Computed values

TiN (titanium mononitride) by revPBE -> TO phonon frequency at Γ 493 cm-1
Ge (germanium) by PBE0 -> TO phonon frequency at Γ 305 cm-1, LO phonon frequency at Γ 305 cm-1 [experiment: zone-centre TO phonon 298 cm⁻¹, zone-centre LO phonon 301 cm⁻¹ (diamond, 298 K)]
rock-salt LiCl (Fm-3m) by PBEsol -> TO phonon frequency at Γ 206 cm-1 [experiment: zone-centre TO phonon 191 cm⁻¹ (table mostly at 300 K)]
cryolite-type potassium hexafluoroyttrate (P21/c) by PBEsol (remark: the highest polar mode's) -> TO phonon frequency at Γ 407 cm-1
zinc blende ZnS by BEEF-vdW -> TO phonon frequency at Γ 252 cm-1 [experiment: zone-centre TO phonon 274 cm⁻¹ (zincblende, 298 K, Raman scattering)]
FePS3 (iron phosphorus trisulfide) (C2/m) by PBE (remark: the highest polar mode's) -> TO phonon frequency at Γ 551 cm-1
cubic gallium(III) nitride by vdW-DF2 -> TO phonon frequency at Γ 485 cm-1 [experiment: zone-centre TO phonon 553 cm⁻¹ (3C, zero-pressure value of linear fit, Raman under pressure)]
thiospinel zinc thiochromite by RPBE (remark: the highest polar mode's) -> TO phonon frequency at Γ 346 cm-1
rock salt magnesium sulphide (Fm-3m) by PET-MAD, harmonic, on a structure that the potential relaxed and DFT didn't -> TO phonon frequency at Γ 241 cm-1 [experiment: zone-centre TO phonon 237 cm⁻¹ (NaCl type)]
AlSb (F-43m) by revPBE -> TO phonon frequency at Γ 300 cm-1 [experiment: zone-centre TO phonon 319 cm⁻¹ (300 K)]
tetragonal sodium thioantimonate (P-421c) by r²SCANh (remark: the highest polar mode's) -> TO phonon frequency at Γ 400 cm-1
rock-salt NaF (Fm-3m) by RPBE -> TO phonon frequency at Γ 197 cm-1 [experiment: zone-centre TO phonon 239 cm⁻¹ (table mostly at 300 K)]
Cs2HfF6 (cesium hexafluorohafnate) (P-3m1) by r2SCAN (remark: the highest polar mode's) -> TO phonon frequency at Γ 478 cm-1
rock-salt EuSe (Fm-3m) by optB86b-vdW -> TO phonon frequency at Γ 146 cm-1 [experiment: zone-centre TO phonon 134 cm⁻¹ (cubic, 2 K, IR measurement)]
clausthalite (lead(II) selenide) by BEEF-vdW (remark: too near zero to be told from an imaginary frequency) -> TO phonon frequency at Γ 15.1 cm-1 [experiment: zone-centre TO phonon 44 cm⁻¹ (300 K)]
chalcopyrite AgGaS2 (I-42d) by r²SCANh (remark: the highest polar mode's) -> TO phonon frequency at Γ 366 cm-1